We ran r2SCAN+rVV10 on a neutral As atom on N's site in clean GaN(000-1)-2×2 with Ga adatoms (1.05 nm² cell) and found that its mean length of the As atom's bonds to the host (in the top atomic layer (a site that bears an adatom)) is 2.46 Å, its mean As–host bond distance, first atomic layer (threefold site) is 2.36 Å, its mean distance from As in the third atomic layer to its bonded host neighbours is 2.34 Å and its mean host–As bond length, layer 5 is 2.26 Å.